Calculated properties

According to Boltzmann equation in r²SCAN+U+rVV10, Al1 Ga1 Ni1 O4 (space group Imma) (remark: without scattering by spins) has a lattice thermal conductivity along the least conductive direction at 300 K (BTE, r2SCAN+U) of 27.42 W/mK, a κL,max/κL,min at 300 K from the r²SCAN+U phonon BTE of 1.02 and an average κL at 300 K (r2SCAN+U+vdW) of 27.8 W/mK.
According to Boltzmann equation in r²SCAN+U, MgNiO2 (space group P4/mmm) (temperature: 300) (remark: without scattering by spins) has a lattice thermal conductivity along the least conductive direction at 300 K (BTE, r2SCAN+U) of 42.98 W/mK.
According to Boltzmann equation in r²SCAN+U, Mg3 Ni1 O4 (space group Pm-3m) (temperature: 300) (remark: without scattering by spins) has a lattice thermal conductivity along the least conductive direction at 300 K (BTE, r2SCAN+U) of 39.15 W/mK and a κL,max/κL,min at 300 K from the r²SCAN+U phonon BTE of 1.00.
According to Boltzmann equation in r²SCAN+U, O4 Sr1 W1 (space group P2_1/c) (temperature: 300) has a lattice thermal conductivity along the least conductive direction at 300 K (BTE, r2SCAN+U) of 0.90 W/mK, a κL,max/κL,min at 300 K from the r²SCAN+U phonon BTE of 1.50, an average frequency-normalised phonon broadening at 300 K at the r2SCAN+U level of 3.8 % and a r2SCAN+U coherence fraction κC/(κP + κC) at 300 K of 43 %.